Computed values

RPBE-D3//r2SCAN+rVV10 predicts that C2H2/a-HfO2 with 6.7 surface OH groups per nm² (coverage 0.84 per nm², intact) (remark: not checked against measurements; one small patch, and a learned potential made the glass) has an adsorption energy (negative if bound) of -0.50 eV.
ωB97M-V//r2SCAN+rVV10 gives the reaction Al* + 3 F* + 3 Zn(C2H5)2(g) → Al vacancy + Al(C2H5)3(g) + 3 ZnF(C2H5)(g) at a top Al atom (originally bonded to 5 F) on α-AlF3(01-12) at its fivefold-coordinated site (1.92 nm² cell) (remark: r2SCAN+rVV10 missed its lab check on which materials etch) an overall reaction energy per atom removed of 7.76 eV.
PBEsol gives interstitial oxygen at an asymmetric 86° grain boundary in hexagonal close-packed ruthenium, boundary planes (8 -9 1 5)/(4 -3 -1 -15) (site ranked 105 of 143 from the most stable by a learned potential, 0.97 solute atoms per nm²) (remark: not checked against measurements) a segregation energy from its most stable site in bulk Ru (negative if bound) of -1.02 eV.
HSE06 predicts that an O vacancy near the interface of amorphous Al2O3 on amorphous In3GaZn2O8 (1.4 Å into the amorphous In3GaZn2O8 from interface 2, at a site bonded to 1 Ga + 2 In + 1 Zn) (remark: one site in one model; shallow levels aren't counted; a lower structure may be missing) has a stable charge with the Fermi level at the VBM of amorphous In3GaZn2O8 of 2 e and a stable charge with the Fermi level at the CBM of amorphous In3GaZn2O8 of 0.00 e.
HSE06 predicts that yttrium incorporated on the silicon sublattice in zinc-blende SiGe (an ordered alloy, net spin 0 μB at charge +1 and 1 μB at charge 0) (remark: such energies were too low in their lab check) has a vertical emission energy if radiative (electron capture at charge +1) of 0.78 eV and a vertical photoionization energy (hole release from charge +1) of 0.31 eV.
LAK ΔSCF on r2SCAN geometries gives an O atom (of a hydroxyl; neighbours Zn at 1.97 Å (which has 4 O), Zn at 2.17 Å (4 O), In at 2.20 Å (5 O); H at 0.970 Å; 0.97 Å from the defect) at interstitial H (charge +1; as a hydroxyl; nearest metals Zn at 2.4 Å, In at 2.6 Å, Zn at 2.6 Å, Zn at 2.8 Å and In at 2.9 Å) in underdense amorphous InGaZnO4 of density 5.24 g/cm³ (remark: a learned potential made the glass; without the cell's charged background, about 0.2 eV higher per unit of positive charge) a core-level O 1s binding-energy shift (relative to its element's mean in the defect-free film) of 2.30 eV.
r2SCAN ΔSCF gives an O atom (bonded to 1 Ti at 1.97 Å and 3 Hf at 2.10 to 2.82 Å; 3.1 Å from the defect's centre; 2.1 Å into the monoclinic HfO2(010) from the electrode's outer plane) at an N vacancy (in the electrode's outer plane) in a stack of metal-insulator-metal stack of monoclinic (010) HfO2 with (001) TiN electrodes and an additional oxygen dose of 3.7 × 10¹⁴ atoms/cm² (remark: atoms' shifts narrowly missed their lab check; one small model of the interface) a core-level O 1s binding-energy shift (relative to the same atom without the defect) of 0.18 eV.
r2SCAN on HSE06 geometries predicts that a copper–nitrogen defect pair (Cu_i–N_O) in quartz (SiO2) in P3_221, #154 (charge +2, spin 1, about C1 symmetry, nucleus: O with 2 Si at 1.64 to 1.66 Å, 2.52 Å from the atom with the most spin) has a quadrupole coupling eQVzz/h of ¹⁷O of -4.25 MHz and a net spin on the atom (in its Voronoi cell) of 0.066 electrons.
HSE06-D3//r2SCAN+rVV10 gives SiI4/a-Al2O3 with 7.2 surface OH groups per nm² (coverage 0.90 per nm², intact) (remark: not checked against measurements; one small patch, and a learned potential made the glass; the surface is metastable, as it has a lower form; at best metastable, as a reacted form is lower in r2SCAN+rVV10) an adsorption energy (negative if bound) of -1.10 eV.
r2SCAN + T-matrix and Boltzmann transport gives silicon incorporated on the aluminum sublattice in B3 AlP (charge +1, no free-carrier scattering, 1e20 defects/cm³) (remark: this method missed its lab check on dopants that give free carriers; the defect's scattering is probably a little low) a mean phonon-defect scattering rate (1 THz) of 0.011 ns⁻¹, a mean phonon-defect scattering rate (1.5 THz) of 0.058 ns⁻¹, a mean phonon-defect scattering rate (2 THz) of 0.21 ns⁻¹, a mean phonon-defect scattering rate (3 THz) of 2.4 ns⁻¹, a mean phonon-defect scattering rate (4 THz) of 14 ns⁻¹ and a mean phonon-defect scattering rate (6 THz) of 30 ns⁻¹.
ωB97M-V//ωB97X-D3(BJ) gives the gas-phase electron-impact dissociative ionization e + VO2Br → VO2⁺ + Br + 2e (remark: not checked against measurements) a thermochemical threshold energy at 0 K of 12.15 eV.
PBE0-D3(BJ)//ωB97X-D3(BJ) predicts that gaseous chd (name: 1,3-cyclohexadiene) has a vertical ionization energy of 8.10 eV and an adiabatic ionization energy of 7.80 eV.